La2Ag3Zn4Ga (P-4m2) by r2SCAN => reflectance (450 nm) 55 %, reflectance (550 nm) 60 %, reflectance (633 nm) 63 %, reflectance (650 nm) 64 %